DFT results

Calculations on trigonal barium calcium selenide (BaCa2Se3) (P-3m1) with r2SCAN yield a r2SCAN gap without the coupling of 2.22 eV.
With r2SCAN shifted to the HSE06 gap, we obtain for monoclinic cesium silver fluoride (Cs2AgF8) (C2/m) a computed onset above band gap of 0.04 eV, an onset of direct absorption at 10 per μm of 1.78 eV, a direct absorption at 589 nm of 14 per μm and an efficiency of an ideal solar cell 0.5 μm thick by direct absorption of 28.9 %.
With r2SCAN, we obtain for orthorhombic Ca2Ir2Sn intermetallic (Immm) a formation energy of -0.60 eV per atom.
Calculations on cubic cesium strontium manganese chloride (Cs2SrMnCl6) (Fm-3m) with r2SCAN+U+rVV10 yield an energy above hull of 13 meV/atom and a density of 3.39 g/cm³.
Calculations on triclinic C30H22F10N2O4 (P-1) with r2SCAN+rVV10 yield a nearest neighbours (H–O) of 0.99 Å, a nearest neighbours (H–N) of 1.01 Å, a nearest neighbours (C–H) of 1.08 Å, a nearest neighbours (C–O) of 1.23 Å, a nearest neighbours (C–F) of 1.33 Å and a nearest neighbours (C–C) of 1.38 Å.
Calculations on tetragonal Sr2MnPd3Sn4 intermetallic (P-4m2) with r2SCAN yield a mean Bader charge (Sr) of 1.42 e, a mean Bader charge (Mn) of 0.42 e, a mean Bader charge (Pd) of -0.94 e and a mean Bader charge (Sn) of -0.11 e.
Calculations on CdSbO2I (P21/m) with r2SCAN yield an electrons per atom (filled shells, Cd 4d) of 10, a band centre from the valence band top (filled shells, Cd 4d) of -8.16 eV, an electrons per atom (filled shells, Sb 5s) of 1.6, a band centre from the valence band top (filled shells, Sb 5s) of -6.83 eV, an electrons per atom (filled shells, Sb 5p) of 1.6 and a band centre from the valence band top (filled shells, Sb 5p) of -4.18 eV.
With r2SCAN, we obtain for EuCuSn2 (Cmcm) (remark: metallic, and in good metals electrons carry most of the heat) an electronic thermal conductivity by Wiedemann Franz at 300 K (PBEsol) of 17 W/(m K), a bulk over shear modulus of 1.92, a longitudinal sound speed of 3.63 km/s, a transverse sound speed of 2.01 km/s, a mean sound speed of 2.24 km/s, a Debye temperature of 230 K and a minimum lattice thermal conductivity of 0.51 W/(m K).
In experiments on Hg3S2I2 (Imma), the band gap is 2.25 eV (indirect). Calculations on Hg3S2I2 (Imma) with r2SCAN+SOC yield a r2SCAN gap with the coupling of 1.72 eV.
Calculations on tetragonal NaCuPS4 (I4/mcm) with r2SCAN yield a quadrupole coupling size (Cu) of 9.41 MHz, a highest NQR line (Cu) of 4.84 MHz, a field gradient Vzz (P) of -0.66 ×10²¹ V/m², a field gradient's asymmetry (P) of 0.00, a field gradient Vzz (S) of 16.5 ×10²¹ V/m² and a field gradient's asymmetry (S) of 0.60.
With HSE06, we obtain for monoclinic lithium neptunium tin selenide (Li2NpSnSe4) (P2/m) a computed band gap of 0.58 eV.
With r2SCAN+rVV10, we obtain for monoclinic sodium lead chloride (Na2Pb3Cl8) (C2/m) a formation energy of -1.59 eV per atom.